First-principles data

formula; symmetry; case; method; remark; result; observed
monoclinic Pd3PtGe2Si2; Pm; -; DFT-PBEsol; -; "lattice constant a 5.631 Å; lattice constant b 3.555 Å; lattice constant c 6.107 Å; density 9.721 g/cm³; mean distance to the nearest neighbour 2.452 Å; mean distance from Pt to its 6 nearest neighbours 2.527 Å"; -
trigonal CdZnSSe(11-20) surface; P3m1; film thickness 8.1 Å; DFT-PBEsol; -; surface energy 0.36 J/m²; -
polar orthorhombic ZrO2(100) surface; -; film thickness 13.1 Å; DFT-PBEsol; -; electron affinity 3.70 eV; ZrO2 (phase not stated): electron affinity = 2.07 eV
trigonal Sn2Re2AsS7; P3m1; near pair; DFT (LDA); doubtful: it includes the strain energy of another functional's geometry; interaction energy of the pair (negative for attraction) 0.245 eV; -
hexagonal TiMoSi2(010) surface; P-6m2; film thickness 8.8 Å; DFT-PBEsol; -; work function 3.74 eV; -
PbSnO2; I-4m2; sheet, 2 layers; vdW-DF2; -; computed smallest direct gap 1.430 eV; -
In2AsSb; P3m1; -; DFT-PBE; -; volume 33.0 Å³ per atom; -
orthorhombic Ta2HfSi6; C222; -; DFT-PBEsol; -; volume 14.7 Å³ per atom; -